Formula	Space group	System	Theory	Remark	Result	observed
PtNi4	I4/m, no. 87	-	GGA-PBEsol	-	volume 11.4 Å³/atom	-
Sr4GeTe5	I4/mmm, no. 139	-	r2SCAN+SOC	-	formation energy -1.56 eV/atom	-
lead selenide	I4/mmm, no. 139	-	BEEF-vdW	-	formation energy -0.60 eV/atom	PbSe (Fm-3m): formation enthalpy = -24.6 kcal/mol (298 K)
Hf5Ta	P-62m, no. 189	-	GGA-PBEsol	-	density 14.19 g/cm³; mean distance to the nearest neighbour 3.040 Å; lattice constant a 5.399 Å; lattice constant c 4.977 Å; mean distance from the Hf site to its 12 nearest neighbours 3.098 Å	-
K2AgF3	Immm	-	DD-r2SCANH	-	theoretical smallest direct gap 7.103 eV	-
Y2AgSn	P4/mmm, no. 123	-	PET-OMAD-S (machine-learned potential)	without LO-TO splitting	highest zone-center phonon frequency 180 cm-1	-
AuCu3	Pmmm	-	WC	-	density of states within about 0.2 eV of the Fermi level 0.296 states/eV per atom; mean Fermi velocity 9.227 10⁵ m/s	-
GaSb3Se4Te2	R3m, no. 160	(0001) in-plane biaxial strain of +1.6%, no out-of-plane cell relaxation	HSE	-	theoretical smallest direct gap 0.673 eV	-